DFT results

Formula; Symmetry; Theory; ΔH_f [eV atom⁻¹]; measured
α-cristobalite silica; P4_12_12; GGA-PBEsol; -2.77; formation enthalpy = -909.5 kJ/mol (α-cristobalite, 298 K)